As2TeS2 in P2_1/c, monoclinic | r2SCAN+rVV10 | energy relative to competing phases 9 meV per atom
Mg5WC4 in Pmmn, orthorhombic | r2SCANh | net magnetic moment μ 0.00 Bohr magnetons per atom